DFT results

Calculations on the bimolecular oxidative-addition reaction between IrCl₃(g) and CH₄(g) producing IrH(CH₃)Cl₃(g) with r2SCAN-D4//ωB97X-D3(BJ) (remark: the same calculation in ωB97M-V missed its lab check on transition metals' reaction enthalpies; a species has a lower, rearranged form; strong spin-orbit coupling is left out) yield a reaction enthalpy at 298 K of -2.1 kJ/mol.
With DFT (r2SCAN), we obtain for the recoil ejection of Cu from the surface of H/Cu(111) at a coverage of 27.3 atoms/nm² (kick along the outward normal to the Cu atom, which has 9 Cu-Cu and 4 Cu-H bonds to the surface and lies 0.98 Å below the highest atom, 0.66 nm² cell at 0 K) a mean length of its Cu-Cu bonds to the surface (before the kick) of 2.65 Å, a mean length of its Cu-H bonds to the surface (before the kick) of 1.77 Å, a Bader charge of the kicked Cu (before the kick) of 0.32 e, a mean Bader charge of the Cu bonded to it (before the kick) of 0.24 e and a mean Bader charge of the H bonded to it (before the kick) of -0.25 e.